Computed values

r²SCAN predicts that ScRh4In3 (Pmmm) (-1.5% uniaxial strain along [010]) has a calculated energy gap of 0.00 eV.